When the (100) surface of LaVNiP2 in I-4m2 (7.6 Å film) is calculated with GGA-PBEsol, the surface formation energy is 1.5 J m⁻².

When the AuLa₂P₂O (110) surface in C2/m (t_film = 8.0 Å) is calculated with MS1 (remark: doubtful: it includes the strain energy of another functional's geometry), the surface formation energy is 1.0 J m⁻².

When the (010) surface of ZrNbSi in Pnma (5.4 Å film) is calculated with PET-OMAD-S (machine-learned potential), the surface formation energy is 2.4 J m⁻².

When the (001) surface of LaZn2In in Pmma (15.3 Å film) is calculated with GGA-PBEsol, the surface formation energy is 0.7 J m⁻².